ordered CdS₀.₃₇₅Se₀.₆₂₅ in R3m | Stillinger-Weber (force field) | atomic volume: 26.6 Å³/atom